Calculated properties

| compound | space group | method | computed E$_{g}$ (direct) [eV] |
|---|---|---|---|
| Mg$_{2}$MnMoO$_{6}$ | P1 | HSE06 | 1.31 |